First-principles data

## (111) face of bare rhodium, ordered monolayer of the carboxylic acid C12H24O2 (R-COOH → RCOO* + ½ H2, R = undecyl), areal density 4.6 nm⁻², 2-molecule supercell
BEEF-vdW on rev-vdW-DF2 geometries results
remark: this kind of calculation missed its lab check; such changes were mostly too negative
work function shift ΔΦ on coating: -1.32 eV

## (101) surface of α-cristobalite SiO2 with 4.9 Q³ silanols/nm², band of the skeletal bend at CH bonded to two C and Ru (mixed with the antisymmetric Ru-C stretch of CH bonded to two C and Ru; the lower in wavenumber of 2 such; one mode per cell) at the reacting site before the step O-Ru(EtCp)* + N2H4 → O-Ru(NHNH2)* + EtCpH (earlier: Ru(EtCp)(dmpd) binds at O-H and loses dmpd as Hdmpd; dmpd = 2,4-dimethylpentadienyl), cell area 1.6 nm²
GGA-PBEsol results
remark: such values missed their lab check in r2SCAN+rVV10; another conformer than in r2SCAN+rVV10
harmonic wavenumber: 563 cm⁻¹

## low-density amorphous InGaZnO4 (5.53 g/cm³), metal atom (of those within 4 Å) whose 1s level changes most at an O vacancy (charge +2)
LAK on r2SCAN geometries results
remark: such values missed their lab check; a learned potential made the glass; some sites include a lasting rearrangement of the glass
mean absolute ⁶⁷Zn quadrupolar coupling constant C_Q over 9 sites where that atom is Zn: 41.8 MHz
minimum absolute nuclear quadrupole coupling constant C_Q of zinc-67 among 9 sites where that atom is zinc: 23.6 MHz
maximum magnitude of the ⁶⁷Zn quadrupolar coupling constant C_Q over 9 sites where that atom is Zn: 54.9 MHz
1σ scatter of absolute ⁶⁷Zn C_Q values over 9 sites occupied by Zn: 11.4 MHz
mean ⁶⁷Zn abs(C_Q), 6 sites bonded to 3 O: 48.9 MHz
mean ⁶⁷Zn abs(C_Q), 3 sites bonded to 4 O: 27.6 MHz

## Ge(111), with one H on each top Ge atom, etch step (*Ge)2Ge(OH)2 + H2O(g) + H2O(g) → (*Ge)Ge(OH)3 + *GeH + H2O(g) (H2O breaking the Ge-Ge back bond, with a second H2O as the proton's relay; once the site has reacted with 1 H2O), 1.25 nm² cell
HSE06-D3(BJ)//r2SCAN+rVV10 with a ωB97M-V cluster correction results
remark: r2SCAN+rVV10 missed its lab check on barriers
energy barrier from the adsorbed reactants to the transition state: 2.09 eV
transition-state energy relative to the separated reactants: 1.16 eV
reverse barrier from the adsorbed products: 1.32 eV

## zinc-blende SiGe, missing silicon atom next to a tin-on-germanium substitution (v_{Si}–Sn_{Ge}), an ordered alloy, charge +1, spin 1/2, about Cs symmetry, nucleus: Sn with 3 Si at 2.68 to 2.71 Å, part of the defect, 3.21 Å from the atom with the most spin
DD-PBE0 on HSE06 geometries results
remark: sensitive to the k-mesh; rough, as it's sensitive to the k-mesh; the isotropic part lacks core polarization
isotropic ¹¹⁹Sn hyperfine coupling constant A_iso: 94.5 MHz
anisotropic part (A∥ − a)/2 of the ¹¹⁹Sn hyperfine interaction: 5.87 MHz

## wurtzite AlN in P63mc, S on N's site next to a vacancy of Al, in its lowest form at each charge
HSE results
remark: not checked against measurements
CTL (0/-1) referenced to the valence band edge, cell volume changed hydrostatically by -1.5%: 2.054 eV
CTL (0/-1) referenced to the valence band edge, cell volume changed hydrostatically by +1.5%: 2.044 eV
defect level E(0/-1) − E_v, (001) biaxial strain of -2%: 2.335 eV
defect level E(0/-1) − E_v, (001) biaxial strain of +2%: 1.766 eV
(0/-1) charge transition level above the VBM at -1% strain under uniaxial stress along [100], most favorable defect orientation: 2.088 eV
(0/-1) charge transition level above the VBM at +1% strain under uniaxial stress along [100], most favorable defect orientation: 2.006 eV

## the gas-phase ion-pair formation e⁻ + PdCl2(tmeda) → PdCl(tmeda)⁺ + Cl⁻ + e⁻, tmeda: tetramethylethylenediamine
B2GP-PLYP-D3(BJ)//ωB97X-D3(BJ) results
remark: not checked against measurements
minimum energy thermochemically required for the reaction at 0 K: 6.13 eV

## zinc-blende GaAs in F-43m, C on As's site next to Si on Ga's site, charge 0, C3v symmetry, local vibrational mode: the 2nd highest of 4, 2-fold degenerate
r²SCAN results
harmonic wavenumber: 518 cm⁻¹
ω_harm (64-site cell, 1 k-point): 528 cm⁻¹
harmonic frequency with the defect's ²⁸Si replaced by ³⁰Si: 518 cm⁻¹
vibrational frequency in the harmonic approximation with the defect's C labelled as ¹³C rather than ¹²C: 500 cm⁻¹